{"compound": "Hf4PdAu", "space_group": "P4/mmm", "method": "r²SCAN", "d_NN(Hf–Pd) [angstrom]": 2.88, "d_NN(Hf–Au) [angstrom]": 2.96}
{"compound": "VCrFe6", "space_group": "Pm-3", "method": "r²SCAN", "distance between nearest iron atoms [angstrom]": 2.30, "d_NN(Cr–Fe) [angstrom]": 2.57, "d_NN(V–Fe) [angstrom]": 2.58}
{"compound": "CuCrVS4", "space_group": "Imma", "method": "r²SCAN", "d_NN(Cu–S) [angstrom]": 2.24, "d_NN(Cr–S) [angstrom]": 2.39, "d_NN(V–S) [angstrom]": 2.40}
{"compound": "ZrCoRuGa", "space_group": "F-43m", "method": "r²SCAN", "d_NN(Co–Ga) [angstrom]": 2.66, "d_NN(Zr–Co) [angstrom]": 2.66, "d_NN(Zr–Ru) [angstrom]": 2.66}
{"compound": "Y6MgRu2", "space_group": "Immm", "method": "r²SCAN", "distance between nearest ruthenium atoms [angstrom]": 2.56, "d_NN(Y–Ru) [angstrom]": 2.73, "d_NN(Mg–Ru) [angstrom]": 3.09, "d_NN(Y–Mg) [angstrom]": 3.19}
{"compound": "KEuFe4P4", "space_group": "P4/mmm", "method": "r²SCAN", "d_NN(Fe–P) [angstrom]": 2.26, "d_NN(Eu–P) [angstrom]": 3.14, "d_NN(K–P) [angstrom]": 3.42}
{"compound": "C7H15N3O6", "space_group": "P1", "method": "r2SCAN+rVV10", "d_NN(H–O) [angstrom]": 0.97, "d_NN(H–N) [angstrom]": 1.02, "d_NN(C–H) [angstrom]": 1.09, "d_NN(C–O) [angstrom]": 1.24}
{"compound": "Pt4SnSi", "space_group": "R-3m", "method": "r²SCAN", "d_NN(Pt–Si) [angstrom]": 2.37, "d_NN(Pt–Sn) [angstrom]": 2.64}
{"compound": "Cs2KMoCl6", "space_group": "Fm-3m", "method": "r2SCAN+U+rVV10", "d_NN(Mo–Cl) [angstrom]": 2.46, "d_NN(K–Cl) [angstrom]": 2.92, "d_NN(Cs–Cl) [angstrom]": 3.81}
{"compound": "BaPd4In2Sn", "space_group": "R-3m", "method": "r²SCAN", "d_NN(Pd–Sn) [angstrom]": 2.64, "d_NN(Pd–In) [angstrom]": 2.69, "d_NN(Ba–Pd) [angstrom]": 3.45}
{"compound": "Ti4C2Se", "space_group": "Cmcm", "method": "r²SCAN", "d_NN(Ti–C) [angstrom]": 2.11, "d_NN(Ti–Se) [angstrom]": 2.53}
{"compound": "SrPaNb2O8", "space_group": "I-4", "method": "r²SCAN", "d_NN(Nb–O) [angstrom]": 1.87, "d_NN(Pa–O) [angstrom]": 2.38, "d_NN(Sr–O) [angstrom]": 2.52}
{"compound": "Sc7Al", "space_group": "Fm-3m", "method": "r²SCAN", "d_NN(Sc–Al) [angstrom]": 3.21, "distance between nearest scandium atoms [angstrom]": 3.21}
{"compound": "V5O12", "space_group": "P2_1/c", "method": "r2SCAN+U", "d_NN(V–O) [angstrom]": 1.63}
{"compound": "Ti6C3O2", "space_group": "C2/m", "method": "r²SCAN", "d_NN(Ti–C) [angstrom]": 2.04, "d_NN(Ti–O) [angstrom]": 2.16}
{"compound": "Rb2NaCdF6", "space_group": "Fm-3m", "method": "r²SCAN", "d_NN(Cd–F) [angstrom]": 2.12, "d_NN(Na–F) [angstrom]": 2.23, "d_NN(Rb–F) [angstrom]": 3.08}